DFT results

We ran r²SCAN+rVV10 on a free-standing (111) film of 5 cation layers cut from polar orthorhombic (Pca21) ZrO2 (polar axis c, at -1.5% biaxial strain, bare) (remark: this method missed its lab check) and found that its Δd_1,2/d_bulk (cation layers counted from the positive-polarization face) is 0.5 %, its Δd_2,3/d_bulk (cation layers counted from the positive-polarization face) is 0.9 %, its Δd_3,4/d_bulk (cation layers counted from the positive-polarization face) is 0.9 % and its Δd_4,5/d_bulk (cation layers counted from the positive-polarization face) is 0.4 %.
When a vacuum-separated Hf₀.₅Zr₀.₅O₂ (001) slab containing 4 cation planes and constructed from the non-centrosymmetric orthorhombic structure (space group Pca2_1) (bare slab with optimized in-plane lattice, c as the polar axis, Hf planes alternating with Zr planes, areas and positive/negative faces defined as cut) is calculated with r²SCAN+rVV10 (remark: this method missed its lab check; the film left that phase as it relaxed, and what it became depends on the search), the Δd_1,2/d_bulk (cation layers counted from the positive-polarization face) is -4.1 %, the Δd_2,3/d_bulk (cation layers counted from the positive-polarization face) is 13.7 % and the Δd_3,4/d_bulk (cation layers counted from the positive-polarization face) is -4.1 %.
We ran r²SCAN+rVV10 on a vacuum-separated HfO₂ (100) slab containing 6 cation planes and constructed from the non-centrosymmetric orthorhombic structure (space group Pca2_1) (peroxide-type oxygen adsorption on both sides, 2 O per side per 25 Å² cell, polar c-axis) (remark: not checked against measurements) and found that its cation interlayer relaxation Δd_1,2 vs. bulk (counted from the surface inward, top and bottom averaged) is 0.4 %, its cation interlayer relaxation Δd_2,3 vs. bulk (counted from the surface inward, top and bottom averaged) is 0.5 % and its cation interlayer relaxation Δd_3,4 vs. bulk (counted from the surface inward, top and bottom averaged) is 0.3 %.